{"compound": "TeSe2", "space_group": "C2", "system": "neutral Te-on-Se antisite, 24-atom cell, Te-rich", "method": "r2SCAN+D3(BJ)", "formation energy [eV]": 0.0}
{"compound": "KS5Ta", "space_group": "#14", "system": "neutral K monovacancy (V_{K}) (9-fold site), pure-element reservoirs, 56-atom supercell", "method": "r2SCAN+SOC", "remark": "doubtful: it includes the strain energy of another functional's geometry", "formation energy [eV]": 3.8}
{"compound": "S4SnTe", "system": "neutral Te on the S site (Te_{S}) (next to 1 Sn and 2 Te) in a sheet, pure-element reservoirs, 36-atom supercell", "method": "r2SCAN+SOC", "formation energy [eV]": 0.3}
{"compound": "TiMo5Ge2", "space_group": "P-4m2", "system": "neutral Ge-on-Mo antisite (next to 2 Ti), 32-atom cell, from the pure elements", "method": "GGA-PBEsol", "formation energy [eV]": 1.5}